NbSe$_2$Br$_2$ [C2/m] | rev-vdW-DF2 (remark: doubtful: it includes the strain energy of another functional's geometry) | formation energy from the elements -0.91 eV per atom
In$_3$P$_2$As [P-3m1] | MACE-MPA-0 (machine-learned potential) | formation energy from the elements -0.01 eV per atom
K$_8$Sn$_3$SiO$_{12}$ [Pm] | SevenNet-0+D3(BJ) (machine-learned potential) | formation energy from the elements -1.90 eV per atom
tungsten molybdenum carbide WMoC [P2$_1$2$_1$2] | GGA-PBE | formation energy from the elements -0.13 eV per atom
Ca$_6$AuMg intermetallic [C2/m] | SevenNet-l3i5 (machine-learned potential) | formation energy from the elements -0.17 eV per atom
FeMn intermetallic [Pm-3m] | MS2 (remark: doubtful: it includes the strain energy of another functional's geometry) | formation energy from the elements 0.44 eV per atom
SnMoS$_2$Se$_2$ [Cm] | DFT-LDA (remark: doubtful: it includes the strain energy of another functional's geometry) | formation energy from the elements -0.40 eV per atom
Cs$_2$TiBrI$_5$ [I4mm] | optB88-vdW | formation energy from the elements -1.66 eV per atom
ordered Hf$_{0.6}$Zr$_{0.4}$N [R-3m] | GGA-PBE | formation energy from the elements -1.69 eV per atom
CoNiGeSi [P2$_1$] | GGA-PBEsol (remark: doubtful: it includes the strain energy of another functional's geometry) | formation energy from the elements -0.42 eV per atom
hexagonal intermetallic RbLi4La [P6/mmm] | GGA-PBE (remark: doubtful: it includes the strain energy of another functional's geometry) | formation energy from the elements 0.20 eV per atom
ordered CoSi$_{0.5}$Ge$_{0.5}$ [P2$_1$] | vdW-DF-cx | formation energy from the elements -0.42 eV per atom
Na$_3$BN$_2$ [P2$_1$/c] | MS2 (remark: doubtful: it includes the strain energy of another functional's geometry) | formation energy from the elements -0.54 eV per atom
HfCoSi [F-43m] | GGA-PBEsol | formation energy from the elements -0.63 eV per atom
NbNi2In [P4/mmm] | GGA-PBEsol | formation energy from the elements -0.16 eV per atom
Ta2NbB2 [P4/mbm] | GGA-PBE | formation energy from the elements -0.67 eV per atom
Ta$_2$TeSe$_2$S [P3m1] | rev-vdW-DF2 | formation energy from the elements -0.76 eV per atom
strontium zirconium ruthenium oxide Sr$_2$ZrRuO$_6$ [I4/m] | r²SCAN (remark: doubtful: it includes the strain energy of another functional's geometry) | formation energy from the elements -2.82 eV per atom
Ti3Co2NiGeSi2 [Pm] | GGA-PBE | formation energy from the elements -0.73 eV per atom
lead zirconium titanium oxide Pb$_2$ZrTiO$_6$ [I4mm] | GGA-PBE | formation energy from the elements -2.41 eV per atom
ordered WSe$_{1.5}$Te$_{0.5}$ [C2/m] | GGA-PBE (remark: doubtful: it includes the strain energy of another functional's geometry) | formation energy from the elements -0.40 eV per atom
magnesium cadmium mercury sulfide MgCd$_2$Hg$_3$S$_6$ [Cm] | PET-OMAD-S (machine-learned potential) | formation energy from the elements -0.54 eV per atom
ordered Sn$_{0.5}$Ge$_{0.5}$O$_2$ [Pmn2$_1$] | PBEsol+D3(BJ) (remark: doubtful: it includes the strain energy of another functional's geometry) | formation energy from the elements -1.78 eV per atom
yttrium scandium indium nitride YScInN$_3$ [I4mm] | DFT-LDA (remark: doubtful: it includes the strain energy of another functional's geometry) | formation energy from the elements -1.47 eV per atom
Sn3ZnO4 [Pmm2] | GGA-PBEsol (remark: doubtful: it includes the strain energy of another functional's geometry) | formation energy from the elements -1.25 eV per atom
α-GeS | PET-OMat-S (machine-learned potential) (remark: doubtful: it includes the strain energy of another functional's geometry) | formation energy from the elements -0.26 eV per atom; vs experiment: formation enthalpy = -69 kJ/mol (orthorhombic)
ordered Mg$_3$Sb$_{1.5}$As$_{0.5}$ [R-3m] | PET-OMat-S (machine-learned potential) | formation energy from the elements -0.29 eV per atom
BaAl4 [I4/mmm] | GGA-PBEsol | formation energy from the elements -0.25 eV per atom; vs experiment: formation enthalpy = -0.243 eV/atom (298 K)
TiMoAl$_4$ intermetallic [C2/m] | GGA-PBEsol | formation energy from the elements -0.32 eV per atom
tantalum tungsten molybdenum sulfide TaW$_2$MoS$_8$ [P1] | PBE+D3(BJ) | formation energy from the elements -1.02 eV per atom
LuZrAu$_4$ intermetallic [C2/m] | GGA-PBE | formation energy from the elements -0.75 eV per atom
Cd2Hg2ZnTe5 [R3m] | rev-vdW-DF2 | formation energy from the elements -0.26 eV per atom